## NiLiO2 [I4_1/a, no. 88], transition: Néel
HSE06 fit to orders results
θ_CW (HSE06, fit to magnetic configurations): -11 K
experiment: NiLiO2 (R-3m): Curie-Weiss temperature 30 K (slightly Ni-rich Li1-zNi1+zO2, z about 0.027; fit 50 K to room temperature, magnetic susceptibility)

## CaFe2C4O12 [P-1, no. 2], transition: Néel
HSE06 fit to orders results
θ_CW (HSE06, fit to magnetic configurations): -50 K

## GaFe3Mn8Li4O16 [P-4m2, no. 115], transition: Curie
HSE06 fit to orders results
θ_CW (HSE06, fit to magnetic configurations): -1219 K